Calculated properties

We ran r2SCAN+rVV10 on vacancy-compensated Lu-doped ZrO₂ in the antipolar Pbca structure, 6.25% Lu on cation sites, 1.56% V_O on O sites (lattice-matched to the polar phase's (111) plane under -2% biaxial strain, own minimum-energy orientation, cation disorder from a single Zr₃₀Lu₂O₆₃ SQS) and found that its ECN of Lu is 6.4, its average length of bonds to Lu is 2.201 Å, its ECN of Zr is 6.7, its average length of bonds to Zr is 2.133 Å, its ECN of O is 3.4 and its average length of bonds to O is 2.135 Å.